In experiments on unstrained Bi2Te3 (R-3m), the hole mass is 0.21 m_e (300 K).
Task: estimate the DFT-PBEsol result for bismuth telluride (Bi₂Te₃) (No. 166) ((0001) biaxial strain, ε = -1.5%) (remark: doubtful: the gap is so narrow that the bands may be inverted).
Answer: m_h* (harmonic average over directions) 0.058 m₀

Q: What does GLLB-SC give for MgZn2O3 (P3m1) (+3% biaxial strain in the (0001) plane)?
A: The m_h* (harmonic average over directions) is 1.132 m₀.

In experiments on unstrained SiC (alpha, wurtzite, P63mc), the hole mass is 1 m_e (300 K).
Q: What does DFT (r2SCAN) give for 8H-silicon carbide (No. 186) (-3% [0001] uniaxial strain)?
A: The m_h* (harmonic average over directions) is 0.510 m₀, the strain energy E_s is 17.11 meV per atom and the σ_uniaxial (tensile > 0) is -17.91 GPa.

Task: estimate the DFT-PBEsol result for HgMg₄S₃Se₂ (No. 160).
Answer: m_h* (harmonic average over directions) 0.316 m₀

Task: estimate the DFT (LDA) result for MgSnZn₂O₄ (No. 8) (+1.5% [001] uniaxial strain).
Answer: m_h* (harmonic average over directions) 1.270 m₀, strain energy E_s 0.663 meV per atom and σ_uniaxial (tensile > 0) 1.213 GPa

Q: What does LAK give for MgFBr (No. 194) (+1.2% [11̄00] uniaxial strain)?
A: The m_h* (harmonic average over directions) is 1.585 m₀, the strain energy E_s is 0.049 meV per atom and the σ_uniaxial (tensile > 0) is 0.058 GPa.

Q: What does DFT-PBE give for Sc₄AlN₅ (No. 12) ((010) biaxial strain, ε = +3%) (remark: doubtful: the gap is so narrow that the bands may be inverted)?
A: The m_h* (harmonic average over directions) is 0.434 m₀.

Task: estimate the DFT-PBEsol result for GeSiO₄ (No. 65).
Answer: m_h* (harmonic average over directions) 1.258 m₀

Q: What does GLLB-SC give for a sheet of ZrSSe?
A: The m_h* (harmonic average over directions) is 0.268 m₀.

Q: What does revPBE give for orthorhombic tridymite (silica) (No. 20) (+3% [010] uniaxial strain) (remark: doubtful)?
A: The m_h* (harmonic average over directions) is 3.005 m₀.

Task: estimate the DFT (LDA) result for Li2TaNbO6 (C2) (+2% biaxial strain in the (100) plane) (remark: doubtful).
Answer: m_h* (harmonic average over directions) 1.516 m₀

Task: estimate the DFT-PBE result for a sheet of BiSbSeTe2 (+3.2% uniaxial strain in its plane, at right angles to a shortest lattice vector, other dimensions held).
Answer: m_h* (harmonic average over directions) 0.528 m₀, strain energy E_s 6.039 meV per atom and uniaxial stress as force per unit width (positive for tension) 1.883 N/m